Compound; Symmetry; System; Method; Remark; min. optical phonon freq. at Γ (imag. as negative) [cm^-1]
TiSiS4; P-4m2; -; PBE+D3(BJ); -; 42.58
TiS2; No. 164; -1.2% strain applied along the [1-100] axis; GFN1-xTB (tight binding); doubtful: it relaxed to a cell whose proportions differ from the given one's by over 8%; 231.4